Calculated properties

SrRhBi3 (space group Pmn21) was studied in r2SCAN+rVV10, where its mean interband ε2 from 800 to 2500 nm equals 31.
Within r2SCAN, LaYPd6 (space group P4/mmm) is found to have a mean interband ε2 from 800 to 2500 nm of 2.7.
Within r2SCAN, CaRuPd2Ga4 (space group No. 166) is found to have a mean interband ε2 from 800 to 2500 nm of 24.
MnNiRhSn (space group I-4m2) was studied in r2SCAN, where its mean interband ε2 from 800 to 2500 nm equals 11.
Within r2SCAN, Nb6CP2 (space group No. 14) is found to have a mean interband ε2 from 800 to 2500 nm of 51.
Within r2SCAN, Zr3NbAl8 (space group R3m) is found to have a mean interband ε2 from 800 to 2500 nm of 35.
Within r2SCAN, Y4Ni2Ru (space group No. 12) is found to have a mean interband ε2 from 800 to 2500 nm of 33.
Within r2SCAN, MgAu3 (space group No. 63) is found to have a mean interband ε2 from 800 to 2500 nm of 55.